GGA-PBEsol predicts that Co at the symmetric Σ7 [-111] tilt grain boundary on the (321) plane in bcc W (one solute atom per 0.94 nm²) (remark: the same calculation in r2SCAN missed its lab check) has an E_seg,min (from a bulk W substitutional site, negative if bound) of -1.36 eV.